{"formula": "hafnium zirconium indium carbide (Hf4Zr2In3C3)", "sg": "C2/c", "xc": "r2SCAN", "heat of formation [eV per atom]": -0.82}
{"formula": "titanium nickel carbide (TiNiC)", "sg": "P-62m", "xc": "r2SCAN", "cell volume per atom [Å^3/atom]": 9.6}
{"formula": "ordered Hf0.5Zr0.5IrSb", "sg": "Pm", "xc": "r2SCAN", "DOS effective mass md* of the conduction band [m_0]": 0.57, "effective density of states at the conduction band edge at 300 K [cm^-3]": 1.1e+19, "energy separation between the two lowest conduction bands [eV]": 0.01, "effective mass of a hole (m*h) [m_0]": 0.56, "m*_DOS,h [m_0]": 1.9, "effective DOS Nv (T = 300 K) [cm^-3]": 6.6e+19}
{"formula": "FePd7", "sg": "I4/mmm", "xc": "r2SCAN", "net magnetization [T]": 0.57, "DOS spin polarization at EF [%]": -59}